Calculated properties

| Formula | Symmetry | System | Theory | Remark | ΔE_f [eV] |
|---|---|---|---|---|---|
| tetragonal Sr2ZrTiO6 | I4/m | Va_O^× center (site 2 of 2), pure-element reservoirs, 40-atom supercell | r²SCAN+D3(BJ) | doubtful: it includes the strain energy of another functional's geometry | 6.75 |
| orthorhombic WMo2ReSe8 | Pmm2 | Re_Mo^× center (site 1 of 2), pure-element reservoirs, 24-atom supercell | rev-vdW-DF2 | doubtful: it includes the strain energy of another functional's geometry | 1.67 |
| LuGaO3 | C2/m | neutral Ga interstitial, 30-atom cell, from the pure elements | PBE | doubtful: it includes the strain energy of another functional's geometry | 3.36 |
| orthorhombic LiCaN | Pnma | Ca_Li^× center, pure-element reservoirs, 24-atom supercell | PBEsol | - | 1.76 |
| cubic Sn3PbSe4 | Pm-3m | Va_Se^× center (next to 6 Sn), pure-element reservoirs, 32-atom supercell | r2SCAN | doubtful | 2.38 |
| Hg2Zn3S4Se | Cm | neutral Se-on-S antisite (next to 1 Hg and 3 Zn), 30-atom cell, from the pure elements | r²SCAN+D4 | - | 0.21 |
| SbAs4 | C2/m | neutral As interstitial, 30-atom cell, Sb-rich | MACE-MPA-0 (machine-learned potential) | doubtful: it relaxed to a cell whose proportions differ from the given one's by over 8% | 1.71 |
| Cr2GaC MAX phase | - | Va_C^× center, pure-element reservoirs, 32-atom supercell | r2SCAN | doubtful: it includes the strain energy of another functional's geometry | 0.77 |